DFT results

Sr₃YFe₂O₉ (space group P3̄m1) | r2SCAN+U | states at the Fermi level per eV per atom of its element (Sr 4d): 0.003 | states at the Fermi level per eV per atom of its element (Y 4d): 0.044 | states at the Fermi level per eV per atom of its element (Fe 3d): 0.22 | states at the Fermi level per eV per atom of its element (O 2p): 0.16
LaNiRhGaSb (space group P4/nmm) | r2SCAN | states at the Fermi level per eV per atom of its element (La 5d): 0.59 | states at the Fermi level per eV per atom of its element (La 4f): 0.081 | states at the Fermi level per eV per atom of its element (Ni 3d): 0.68 | states at the Fermi level per eV per atom of its element (Rh 4d): 0.43 | states at the Fermi level per eV per atom of its element (Ga 4s): 0.036 | states at the Fermi level per eV per atom of its element (Ga 4p): 0.36
La₃Ir₂Ga₃ (space group Cmcm) | r2SCAN | states at the Fermi level per eV per atom of its element (La 5d): 0.76 | states at the Fermi level per eV per atom of its element (La 4f): 0.11 | states at the Fermi level per eV per atom of its element (Ir 5d): 0.44 | states at the Fermi level per eV per atom of its element (Ga 4s): 0.047 | states at the Fermi level per eV per atom of its element (Ga 4p): 0.57
Pt₂CuZn₅ (space group I4/mmm) | r2SCAN | states at the Fermi level per eV per atom of its element (Pt 5d): 0.29 | states at the Fermi level per eV per atom of its element (Cu 3d): 0.090 | states at the Fermi level per eV per atom of its element (Zn 3d): 0.008